HSE06 gives In3 Ti5 (No. 65) a calculated band gap of 0.00 eV.
TPSS predicts that Mo1 Pt4 (No. 87) has a calculated band gap of 0.00 eV.
B1WC predicts that Be1 Hg3 Se2 Te2 (No. 35) has a calculated band gap of 0.83 eV.
B3LYP predicts that Be3 Hg5 S7 Se1 (No. 156) has a calculated band gap of 0.54 eV.